Calculated properties

Q: What does r2SCAN meta-GGA give for Si: the Si(001) surface with 1 C, 1 Ge and 1 H added, structure ce3a70?
A: The net change in energy since the start is -0.40 eV.

Q: What does PBEsol give for HfO2: monoclinic HfO2 with 1 C, 1 F and 3 H added, and 1 O removed, structure 39a19c?
A: The net change in energy since the start is -3.48 eV.

Task: estimate the PBEsol result for SiO2: α-quartz with 3 Ge and 1 O added, and 3 Si removed, in charge state −2, structure af9d27.
Answer: net change in energy since the start -0.93 eV

Q: What does r2SCAN meta-GGA give for SiC: 4H-SiC with 3 Si added and 2 C removed, structure 2a9c57?
A: The net change in energy since the start is -2.31 eV.